First-principles data

Q: What does PET-OMat-S (machine-learned potential) give for monoclinic ScIn3S6 (P2_1/m)?
A: The bulk modulus is 57 GPa.

Task: estimate the GAM result for a gallium dopant on a titanium site (Ga_Ti) in monoclinic ZrTiSe4 (P2/m) (substitution level 1/4) (remark: doubtful: it includes the strain energy of another functional's geometry).
Answer: substitutional energy 2.09 eV

Task: estimate the GGA-PBEsol result for monoclinic In7N2P3As2 (Cm).
Answer: bulk modulus 74 GPa

Q: What does LDA give for an aluminum dopant on a silicon site (Al_Si) (site 5 of 5) in trigonal Sn5Ge2Si5 (P3m1) (substitution level 1/15)?
A: The substitutional energy is -0.28 eV.

Q: What does rev-vdW-DF2 give for neutral antisite mercury on the cadmium sublattice (Hg_Cd) (next to 2 S and 2 Te) in monoclinic CdHgSTe (Pm) (24-atom host supercell)?
A: The theoretical HOMO-LUMO gap is 0.000 eV.

Task: estimate the r²SCAN+rVV10 result for hexagonal Sc2ZrAl6 (P6/mmm).
Answer: V/N 18.0 Å^3/atom

Q: What does PET-MAD-S 1.6 (machine-learned potential) give for TiVSn (I4/mmm)?
A: The min. optical phonon freq. at Γ (imag. as negative) is 89.59 cm⁻¹.

Task: estimate the r²SCAN+SOC result for the (110) surface of AuAl (P4/nmm) (10.0 Å film).
Answer: work function φ 4.58 eV

Task: estimate the r²SCAN result for the monoclinic Au3CuIn (001) surface (P2_1/c) (t_film = 16.6 Å) (remark: doubtful).
Answer: DOS within ~0.2 eV of EF 0.274 states/eV per atom

Q: What does r²SCAN give for a nickel dopant on a ruthenium site (Ni_Ru) in hexagonal WMoRu3Co3 (P-6m2) (substitution level 1/9)?
A: The substitutional energy is -0.13 eV.

Task: estimate the LDA result for orthorhombic BeZnS2 (Pmc2_1).
Answer: mh* (harmonic average over directions) 0.564 m_0

Q: What does r²SCAN give for monoclinic Cs2K2Na4TeSe3 (Pm) (remark: doubtful)?
A: The mh* (harmonic average over directions) is 1.206 m_0.

Task: estimate the r²SCAN result for the tetragonal MgZr2Pt (110) surface (P4mm) (t_film = 9.4 Å).
Answer: DOS within ~0.2 eV of EF 0.779 states/eV per atom

Q: What does r²SCAN+SOC give for the (101) surface of Sc6C2Bi3 (I4/mmm) (8.7 Å film)?
A: The theoretical electronic band gap is 0.00 eV.

Task: estimate the HSE06+D3 result for a sheet of CaSn2O3 (Pnma) (1 layer).
Answer: nearest-neighbor distance averaged over all atoms 2.119 Å, thickness d from the bottommost to the topmost atom 4.081 Å, lattice constant a 5.447 Å and lattice constant b 5.743 Å

Q: What does PET-OMat-S (machine-learned potential) give for tetragonal CdGa2SiAs4 (I-42m)?
A: The V/N is 24.4 Å^3/atom.

Q: What does GGA-PBEsol give for Sr2Rh3Sn (R-3m)?
A: The DOS within ~0.4 eV of EF is 0.657 states/eV per atom.

Task: estimate the GGA-PBEsol result for a silicon dopant on a gallium site (Si_Ga) (site 1 of 4) in monoclinic In4Ga4PSb7 (Pm) (substitution level 1/8) (remark: doubtful).
Answer: substitutional energy 1.12 eV

Q: What does r²SCAN+D3(BJ) give for neutral antisite selenium on the gallium sublattice (Se_Ga) (site 6 of 7) in trigonal Ga7AlSe8 (P3m1) (48-atom host supercell)?
A: The average outward relaxation of the first-neighbor shell around the defect is 0.236 Å and the largest displacement of a host atom is 0.630 Å.

Q: What does r²SCAN+SOC give for a neutral native indium interstitial (In_i) in hexagonal Hf4InC2As (P-6m2) (32-atom supercell, referenced to the pure elements) (remark: doubtful: it includes the strain energy of another functional's geometry)?
A: The defect formation energy is 2.10 eV.

Q: What does SCAN give for an osmium dopant on an iron site (Os_Fe) in tetragonal ScFeAl5 (P4/mmm) (substitution level 1/4)?
A: The DOS within ~0.4 eV of EF is 0.395 states/eV per atom.

Q: What does OFR2 give for Mo4AgCuAl10 (Pmmm)?
A: The DOS within ~0.4 eV of EF is 0.198 states/eV per atom.

Task: estimate the r²SCAN result for the monoclinic Sr2Cu2HfSe5 (010) surface (C2/m) (t_film = 8.0 Å).
Answer: valence band maximum below the vacuum level 4.70 eV

Q: What does r²SCAN give for a cobalt dopant on a bismuth site (Co_Bi) in tetragonal MgBi2O6 (P4_2/mnm) (substitution level 1/8)?
A: The substitutional energy is 1.91 eV.

Task: estimate the HSE03+SOC result for a (11-20) film of CaNiSi2 (about 8 Å thick (on the ordered crystal's own axes), with Ba for the outermost Ca).
Answer: DOS within ~0.2 eV of EF 0.387 states/eV per atom

Q: What does GGA-PBEsol give for S substituting for Se in a sheet of TiSe2 (1 in 24)?
A: The substitutional energy is -0.37 eV.

Q: What does HSE06+D3 give for an isolated sheet of monoclinic Sr2SnI6 (C2/m) (2 ML)?
A: The cleaving energy is 0.11 J m-2.

Task: estimate the evGW0@r²SCAN result for the orthorhombic Li9BiSb2 (001) surface (Immm) (t_film = 6.9 Å).
Answer: theoretical electronic band gap 1.65 eV

Task: estimate the BEEF-vdW result for Ge substituting for Al in SrAl2As2 (R-3m) (1 in 14).
Answer: total spin magnetic moment of the cell 0.997 μ_B and maximum atom-resolved spin moment 0.111 μ_B

Task: estimate the r²SCAN result for the monoclinic YMoN3 (001) surface (C2/c) (t_film = 8.6 Å).
Answer: valence band maximum below the vacuum level 5.83 eV

Q: What does LDA give for monoclinic Sn2Ge5Si (Pm)?
A: The DOS within ~0.4 eV of EF is 0.090 states/eV per atom.

Task: estimate the GGA-PBEsol result for trigonal MgIr2Sn2 (P-3m1).
Answer: DOS within ~0.2 eV of EF 0.403 states/eV per atom, Hill-averaged shear modulus GH 57.10 GPa, E_Hill 150.7 GPa, elastic stiffness c11 198.5 GPa, elastic stiffness c12 99.19 GPa and elastic stiffness c13 95.37 GPa